{"formula": "InAl3PAs3", "sg": "Pmm2, no. 25", "case": "-2% uniaxial strain along [010]", "xc": "r²SCAN", "frequency of the lowest Γ-point optical mode (negative values denote imaginary frequencies) [cm⁻¹]": 60.77, "average high-frequency dielectric constant": 8.675, "directionally averaged long-wavelength refractive index": 2.945}
{"formula": "PtAu2", "sg": "C2/m", "xc": "HSE06", "N(E) within ~0.2 eV of EF [states/eV per atom]": 0.340}
{"formula": "NiPt5Cu4Ga2", "sg": "C2/m", "case": "at 4 GPa", "xc": "HSE06", "N(E) within ~0.4 eV of EF [states/eV per atom]": 0.265}
{"formula": "RbCd2BO3Cl2", "sg": "R32, no. 155", "xc": "HSE06", "reciprocal of the direction-averaged inverse hole effective mass [m₀]": 2.126}
{"formula": "Cs2RbKH4", "sg": "P4/mmm, no. 123", "xc": "PBEsol", "polycrystalline transverse sound velocity [km s⁻¹]": 1.677, "θD from elastic constants [K]": 181.9}
{"formula": "Cs2K2Cd4AsP3", "sg": "Cm", "case": "at 2 GPa", "xc": "r²SCAN", "frequency of the lowest Γ-point optical mode (negative values denote imaginary frequencies) [cm⁻¹]": 43.61}
{"formula": "LaZnSi", "sg": "P63/mmc, no. 194", "xc": "LDA", "computed energy band gap [eV]": 0.00}
{"formula": "Sc3Ir2In3", "sg": "P-62m", "xc": "PBEsol", "bulk modulus K [GPa]": 112}